DFT results

r2SCAN+rVV10 gives GdHg8P15 (space group P1) (anion: P) a ΔE_rxn for hydrolytic decomposition yielding PH3 of -1.25 eV per H₂O.
r2SCAN+rVV10 predicts that zinc-blende boron phosphide (space group F-43m) (anion: P) has a ΔE_rxn for hydrolytic decomposition yielding PH3 of -0.91 eV per H₂O.